Simulation summary

formula & space group & case & method & result \\
\hline
In₂GaAlSb₄ & R3m, rhombohedral & uniaxially strained by -1% along [112̄0] & PBE & mean atomic volume 33.1 Å³/atom \\
YSc3GaN5 & I4mm & - & B3LYP & calculated direct gap Eg,dir 1.648 eV \\